1. trigonal TaVC (P3m1): r2SCAN net magnetic moment μ 0.00 μB/atom